First-principles data

## rhombohedral Ca2AuN (R3m)
r2SCAN meta-GGA results
in-plane electron effective mass m*_ab: 0.14 m₀
c-axis electron effective mass: 1.1 m₀

## monoclinic Ra2CeNbO6 (C2/m)
r2SCAN+U results
m_n* at 3° to the bc-plane normal: 1.1 m₀
m_e* perpendicular to that axis: 0.68 m₀

## Ba2LaUO6 (R-3)
r2SCAN+U results
in-plane electron effective mass m*_ab: 3.1 m₀
c-axis electron effective mass: 3.5 m₀

## monoclinic RbCdMnBr5 (C2/c)
r2SCAN+U+rVV10 results
electron effective mass along a direction 15° from [001]: 0.41 m₀
electron effective mass along b: 0.57 m₀
m_n* at 15° to the bc-plane normal: 0.60 m₀

## monoclinic YbMnF7 (P21)
r2SCAN+U results
electron effective mass along b: 33 m₀

## monoclinic TiTaO4 (Pc)
r2SCAN+U results
electron effective mass along b: 1.3 m₀
electron effective mass along an axis tilted 2 degrees from [101]: 1.6 m₀
electron effective mass along an axis tilted 6 degrees from [10−1]: 10 m₀

## monoclinic strontium orthogermanate (P21/m)
r2SCAN meta-GGA results
electron effective mass along b: 0.41 m₀
m_e* (8° from [100]): 0.45 m₀
electron m* at 8° relative to the a–b plane normal: 0.47 m₀

## orthorhombic InAlP2S8 (P222)
r2SCAN+rVV10 results
electron effective mass along b: 1.6 m₀
c-axis electron effective mass: 9.7 m₀
a-axis electron effective mass: 40 m₀